Computed values

Q: What does HSE give for the (010) surface of Cu2BaSe2 (Pnma) (8.3 Å slab)?
A: The CBM depth below vacuum is 2.5 eV.

Q: What does HISS give for an atomically thin sheet of InAuTe2 (Pccm) (4-layer)?
A: The CBM depth below vacuum is 4.3 eV.

Q: What does r²SCAN give for the (11-20) surface of RhCoLa2O6 (R-3) (5.6 Å slab)?
A: The CBM depth below vacuum is 4.6 eV.

Task: estimate the TM result for the (110) surface of TiZnO3 (P-1) (11.7 Å slab).
Answer: CBM depth below vacuum 3.0 eV

Q: What does HSE give for the (010) surface of BiLaO2Se (P2_1/m) (6.1 Å slab)?
A: The CBM depth below vacuum is 1.9 eV.

Task: estimate the HSE result for the (010) surface of Cu2Ag2TeO6 (C2/m) (8.8 Å slab) (remark: not the ground state).
Answer: CBM depth below vacuum 3.8 eV

Task: estimate the vdW-DF-cx result for the (11-20) surface of KHBr2 (P6_3/mmc) (10.2 Å slab).
Answer: CBM depth below vacuum 1.5 eV

Q: What does TM give for a sheet of Sc2BiSbTe6 (Pm) (1 layer) (remark: doubtful)?
A: The CBM depth below vacuum is 3.4 eV.

Q: What does r²SCAN give for Bi substituting for Pt (site 4 of 4) in a sheet of Pt4S3Se5 (12.5% Bi) (remark: doubtful)?
A: The CBM depth below vacuum is 5.0 eV.

Task: estimate the LDA result for an atomically thin sheet of PtSnHfSe6 (Cm) (1L nanosheet).
Answer: CBM depth below vacuum 5.1 eV

Q: What does HSE give for the (010) surface of Li2PbO3 (C2/c) (4.6 Å film)?
A: The CBM depth below vacuum is 3.6 eV.

Task: estimate the LDA result for the (101) surface of ZrMgN2 (I4_1/amd) (16.0 Å slab).
Answer: CBM depth below vacuum 3.5 eV

Task: estimate the HSE result for the (100) surface of ordered Mg0.75Zn0.25O (Imm2) (7.0 Å slab).
Answer: CBM depth below vacuum 2.2 eV

Task: estimate the HSE12s result for an atomically thin sheet of CdBr2 (R-3m) (2-layer).
Answer: CBM depth below vacuum 3.8 eV

Task: estimate the LDA result for the (001) surface of ordered In0.5Ga0.5S (C2/c) (11.9 Å slab).
Answer: CBM depth below vacuum 4.0 eV

Task: estimate the HSE result for the (11-20) surface of Al2SrGe2O8 (P-3) (8.0 Å slab).
Answer: CBM depth below vacuum 3.3 eV